DFT results

The Cu_Zn defect (site 2 of 2) in Ti12AgZn3 (space group P4/mmm, tetragonal) (1 of 6 replaced) was studied in PBEsol, where its energy of substitution equals 0.58 eV.

Within r²SCAN, Li substituting for Co (site 1 of 2) in Co3Se4O10Cl2 (space group C2/m) (1 in 6) is found to have an energy of substitution of -1.46 eV.

A vanadium-on-titanium substitution in Ti2GaC MAX phase (space group P6_3/mmc, hexagonal) (1 of 16 replaced) was studied in MS-PBEl (remark: doubtful: it includes the strain energy of another functional's geometry), where its energy of substitution equals 0.43 eV.

Within PBEsol, the N_O defect (site 1 of 3) in CaRuBi2O8 (space group P2/m, monoclinic) (1 of 16 replaced) is found to have an energy of substitution of 4.32 eV.